{"formula": "Ni₇Cr", "sg": "P-6m2, No. 187", "case": "Ag_Ni center (site 1 of 3), sublattice concentration 1/21", "xc": "r²SCAN", "remark": "doubtful", "net μ_spin per cell [μ_B]": 20.59}
{"formula": "NbCrBa₂O₆", "sg": "Fm-3m, No. 225", "case": "Zn_Cr center, sublattice concentration 1/4", "xc": "PBEsol", "remark": "not the ground state", "net μ_spin per cell [μ_B]": 8, "max. atomic spin moment m_s [μ_B]": 2.167}
{"formula": "β-NaFeO2-type ZnGeN₂", "case": "Cu_Zn center, sublattice concentration 1/8", "xc": "PBEsol", "net μ_spin per cell [μ_B]": 1, "max. atomic spin moment m_s [μ_B]": 0.457}
{"formula": "TiMo2CrN4", "sg": "Cm", "case": "O substituting for N (next to 3 Cr and 3 Ti), 1 in 16", "xc": "HSE12", "remark": "doubtful: the cells may differ in a second way, such as a distortion that only some of them made, so their differences needn't come from the stated change", "net μ_spin per cell [μ_B]": 0.667, "max. atomic spin moment m_s [μ_B]": 2.489}
{"formula": "zircon (ZrSiO₄)", "case": "Ru_Si center, sublattice concentration 1/8", "xc": "LDA", "net μ_spin per cell [μ_B]": 2, "max. atomic spin moment m_s [μ_B]": 0.863}
{"formula": "Fe₂CaBa₃O₉", "sg": "P-3m1, No. 164", "case": "Ga_Fe center, sublattice concentration 1/6", "xc": "PBEsol", "net μ_spin per cell [μ_B]": 1, "max. atomic spin moment m_s [μ_B]": 2.147}
{"formula": "Mn₇YO₁₂", "sg": "Im-3, No. 204", "case": "Pb_Mn center (4-fold site), sublattice concentration 1/14", "xc": "PBEsol", "remark": "not the ground state; doubtful", "net μ_spin per cell [μ_B]": 50.29}
{"formula": "InAl5PAs5", "sg": "P3m1", "case": "Cd substituting for In, 1 in 4", "xc": "PBEsol", "remark": "doubtful: the moment doesn't fit the electron count, so bands are partly filled on this k-mesh", "net μ_spin per cell [μ_B]": 0.556, "max. atomic spin moment m_s [μ_B]": 0.082}
{"formula": "orthorhombic BeSiN₂", "case": "S_N center (site 2 of 2), sublattice concentration 1/32", "xc": "LDA", "net μ_spin per cell [μ_B]": 0.999, "max. atomic spin moment m_s [μ_B]": 0.136}
{"formula": "β-PbO₂", "case": "Mg_Pb center, 25% Mg-doped", "xc": "PBEsol+SOC", "net μ_spin per cell [μ_B]": 2, "max. atomic spin moment m_s [μ_B]": 0.295, "maximum absolute local orbital moment [μ_B]": 0.003}
{"formula": "AlInPSb", "sg": "Pmm2, No. 25", "case": "Va_In[0] center (site 1 of 3), 24 atoms per supercell", "xc": "mTASK", "remark": "doubtful", "net μ_spin per cell [μ_B]": 0.111, "max. atomic spin moment m_s [μ_B]": 0.020}
{"formula": "ilmenite-type TiZnO₃", "sg": "R-3, No. 148", "case": "vanadium on the zinc site, 25% V-doped", "xc": "mBEEF", "net μ_spin per cell [μ_B]": 2.999, "max. atomic spin moment m_s [μ_B]": 2.502}
{"formula": "SnCdSiO₅", "sg": "C2/c, No. 15", "case": "In_Si center, sublattice concentration 1/4", "xc": "r²SCAN", "net μ_spin per cell [μ_B]": 1, "max. atomic spin moment m_s [μ_B]": 0.270}
{"formula": "antiperovskite AlY₃C", "case": "Hg_Al center, sublattice concentration 1/8", "xc": "LDA", "remark": "doubtful", "net μ_spin per cell [μ_B]": 0.000, "max. atomic spin moment m_s [μ_B]": 0.000}
{"formula": "Zn₈S₄Se₃Te", "sg": "P3m1, No. 156", "case": "Sb_S center (site 3 of 4), sublattice concentration 1/12", "xc": "r2SCAN+D4", "remark": "doubtful: the moment doesn't fit the electron count, so bands are partly filled on this k-mesh", "net μ_spin per cell [μ_B]": 0.750, "max. atomic spin moment m_s [μ_B]": 0.177}
{"formula": "pyrite-type SnO₂", "sg": "Pa-3, No. 205", "case": "Mo_Sn center, 25% Mo-doped", "xc": "DD-RSH-CAM", "net μ_spin per cell [μ_B]": 2, "max. atomic spin moment m_s [μ_B]": 1.771}
{"formula": "hexagonal perovskite NiBaO₃", "case": "Cd_Ni center, sublattice concentration 1/6", "xc": "LDA+U", "net μ_spin per cell [μ_B]": 1.998, "max. atomic spin moment m_s [μ_B]": 0.224}
{"formula": "MoBiF6", "sg": "R-3", "case": "neutral Bi vacancy, 32-atom cell", "xc": "r²SCAN", "net μ_spin per cell [μ_B]": 9, "max. atomic spin moment m_s [μ_B]": 1.981}
{"formula": "Mg₂SiO₄", "sg": "Cmc2₁, No. 36", "case": "Ru_Si center, sublattice concentration 1/6", "xc": "PBEsol", "net μ_spin per cell [μ_B]": 2}
{"formula": "RuCa₃NaO₆", "sg": "R-3c, No. 167", "case": "Mn_Ru center, sublattice concentration 1/4", "xc": "r2SCAN+rVV10", "remark": "not the ground state", "net μ_spin per cell [μ_B]": 11, "max. atomic spin moment m_s [μ_B]": 2.601}
{"formula": "PdRaO₃", "sg": "P6₃mc, No. 186", "case": "Va_Pd[0] center, 30 atoms per supercell", "xc": "PBEsol+SOC", "remark": "doubtful: the moment doesn't fit the electron count, so bands are partly filled on this k-mesh", "net μ_spin per cell [μ_B]": 3.871, "max. atomic spin moment m_s [μ_B]": 0.430, "maximum absolute local orbital moment [μ_B]": 0.042}
{"formula": "GaBAs2", "sg": "P3m1", "case": "Se substituting for As (site 3 of 6), 1 in 24", "xc": "LAK", "remark": "doubtful: the moment doesn't fit the electron count, so bands are partly filled on this k-mesh", "net μ_spin per cell [μ_B]": 0.777, "max. atomic spin moment m_s [μ_B]": 0.079}
{"formula": "PNF₂", "sg": "Cmc2₁, No. 36", "case": "Sn_P center, sublattice concentration 1/8", "xc": "optB88-vdW", "net μ_spin per cell [μ_B]": 1.003, "max. atomic spin moment m_s [μ_B]": 0.443}
{"formula": "Co₃Y", "sg": "C2/m, No. 12", "case": "Va_Co[0] center (site 1 of 3), 36 atoms per supercell", "xc": "HSE06", "net μ_spin per cell [μ_B]": 38.06, "max. atomic spin moment m_s [μ_B]": 1.918}